formula; symmetry; system; theory; remark; result
triclinic ordered InMg0.5Zn0.5SiN3; P1; 2/2 superlattice; r2SCAN; -; "crystallographic density D_x 5.323 g/cm3; nearest-neighbor distance averaged over all atoms 1.851 Å; a-axis length 5.670 Å; cell length b 5.671 Å; c lattice constant 10.29 Å; average distance from Zn to its 4 nearest neighbors 2.068 Å"
monoclinic ZrSnS4; P2/m; -; PBE+D3(BJ); -; average distance from S to its 3 nearest neighbors 2.580 Å
orthorhombic TiMo2RuC2; Imm2; -; revPBE; -; density of electronic states g(E) within roughly 0.4 eV on either side of the Fermi level 0.559 states/eV per atom
chalcopyrite Ga0.5Al0.5N; -; -; PBE; -; "a-axis length 4.475 Å; c lattice constant 8.958 Å; crystallographic density D_x 4.618 g/cm3; nearest-neighbor distance averaged over all atoms 1.921 Å; average distance from Ga to its 4 nearest neighbors 1.974 Å"
ordered InTe0.5Se0.5; -; two-dimensional (2D) nanosheet; r2SCAN; doubtful; E_vac − E_VBM 5.55 eV
monoclinic PtPdTe2Se2; P2/m; 1/1 superlattice; PBE; -; density of electronic states g(E) within roughly 0.4 eV on either side of the Fermi level 0.416 states/eV per atom
ordered GaSe0.5S0.5; -; two-dimensional (2D) nanosheet, parallel bilayer, S-on-Se stacking; PBE+D3(BJ); doubtful; E_vac − E_VBM 5.52 eV
hexagonal LaGe2 (lanthanum digermanide); P6/mmm; -; optB88-vdW; doubtful: it includes the strain energy of another functional's geometry; formation energy from the elements -0.63 eV per atom
HfSeTe; -; two-dimensional (2D) nanosheet, parallel bilayer, Te-on-Se stacking; optB88-vdW; -; work function φ 5.06 eV
Li4Hf2TaV; Pmm2; 2 + 2 superlattice; PBE; -; V/N 18.6 Å3/atom
trigonal HfNbSi2C4; P3m1; 1/1 superlattice; PBEsol; -; formation energy from the elements 0.05 eV per atom
CuAl2S4; -; two-dimensional (2D) nanosheet; PBEsol+D3(BJ); -; formation energy from the elements -0.76 eV per atom